{"formula": "amorphous HfO2 with 6.7 OH per nm²", "case": "reaction HfCl4 → HfCl3* + Cl* at a full inhibitor layer of 1-hexyne (bound by BuCCH + OH* → C6H9* + H2O; 5.0 per nm²), less one molecule per cell,, 1.19 nm² cell, gas at 10 Pa", "xc": "transition-state theory on ωB97M-V//r2SCAN+rVV10", "remark": "not checked against measurements; from a constrained structure, not a true saddle; one patch of a glass that a learned potential made; the top may be a constrained point on the way into the layer; with estimated vibrations", "log10 of the rate constant of the reaction from the adsorbed state in s⁻¹ (250 °C)": 8.1}
{"formula": "amorphous SiO2 with 4.1×10¹⁴ OH/cm²", "case": "reaction O-[C5H10F3Si]* + MoO2Cl2 → O-MoOCl2(O[C5H10F3Si])* at a full inhibitor layer of (dimethylamino)dimethyl(3,3,3-trifluoropropyl)silane (bound by SiMe2(C2H4CF3)(NMe2) + H* → SiC5H10F3* + C2H7N; 2.1 per nm²), 1.45 nm² cell, gas at 10 Pa", "xc": "transition-state theory on ωB97M-V//r2SCAN+rVV10", "remark": "not checked against measurements; an unconfirmed saddle; one patch of a glass that a learned potential made; the slab has a lower form; with estimated vibrations", "log10 of the rate constant of the reaction from the adsorbed state in s⁻¹ (400 °C)": -2.1}